{"formula": "potassium zinc plutonium oxide K₄ZnPu₃O₁₂", "sg": "Im-3m, #229", "xc": "DFT (r2SCAN)", "sizes of spin moments (with spin-orbit coupling, Pu) [μB]": 1.84, "net spin moment (with spin-orbit coupling) [μB per formula unit]": 5.65}
{"formula": "WSb₂O₆", "sg": "P2₁, #4", "xc": "DFT (r2SCAN)", "hole mass (at 12° from [10−1]) [m_e]": 0.57, "hole mass (along b) [m_e]": 4.3, "hole mass (at 16° from [101]) [m_e]": 7.0}